Calculated properties

SiSeS (space group P2/m)
functional: r2SCAN+D3(BJ)
softest optical mode frequency at q = 0 (negative if unstable): 131.4 cm-1

RbLiZn3O4 (space group Cm)
functional: PBEsol
softest optical mode frequency at q = 0 (negative if unstable): 92.10 cm-1
one-third of the trace of the high-frequency dielectric tensor: 4.168
directionally averaged long-wavelength refractive index: 2.042